Simulation summary

compound & symmetry & case & functional & remark & result \\
\hline
orthorhombic CoNi$_2$ & Immm, orthorhombic & neutral cobalt vacancy, 27-atom supercell & DFT-r2SCAN & - & average outward displacement of the defect's nearest neighbors -0.008 Å; greatest distance moved by any host atom 0.020 Å \\
CaAgCu2Ni2 & Imm2 & - & DFT (LDA) & - & mean atomic volume 13.5 Å3/atom \\
tetragonal Rh$_{12}$CoNi$_3$ & P4/mmm, tetragonal & iridium substituting for rhodium (site 1 of 5), Ir doping level: 8.33% & HSE12s & - & mean density of states in a window of roughly ±0.4 eV centred on E$_F$ 0.597 states/eV per atom; spin polarization ratio near the Fermi energy -28.27 %; largest local magnetic moment (spin contribution) 2.626 Bohr magnetons \\
monoclinic MgAg$_2$SiTe$_2$S$_2$ & C2, monoclinic & - & mTASK & doubtful & hole effective mass m$_h$* harmonically averaged over directions 1.154 m_e \\
BaIrSbO6 & P312 & - & DFT-HSE06 & - & net magnetic moment μ 0.22 Bohr magnetons per atom \\
tetragonal Ca$_2$Pd$_3$(100) & P4/mbm, tetragonal & 10.5 Å thick & MS-PBEl & - & mean density of states in a window of roughly ±0.2 eV centred on E$_F$ 0.371 states/eV per atom \\
tetragonal Mg$_2$PdSn$_2$ & I4$_1$/amd, tetragonal & - & DFT-r2SCAN & - & mean atomic volume 21.5 Å3/atom \\
hexagonal BaAl$_3$GaO$_7$ & P6$_3$, hexagonal & - & DFT-HSE06 & - & bulk elastic modulus 163 GPa \\
hexagonal La$_3$IrNi$_2$Sn$_3$(10-10) & P-62m, hexagonal & 12.8 Å thick & BEEF-vdW & - & WF 2.93 eV \\
orthorhombic MnFe$_6$Ga$_6$ & Immm, orthorhombic & - & BEEF-vdW & - & mean density of states in a window of roughly ±0.4 eV centred on E$_F$ 0.520 states/eV per atom; spin polarization ratio near the Fermi energy -30.98 %; largest local magnetic moment (spin contribution) 3.676 Bohr magnetons \\
monoclinic V$_9$Mo(110) & C2/m, monoclinic & 8.0 Å thick & r²SCAN-L & - & WF 4.22 eV \\
orthorhombic Ag$_3$PTe$_4$ & Pmn2$_1$, orthorhombic & - & DFT-HSE06 & - & computed VBM–CBM gap 0.74 eV \\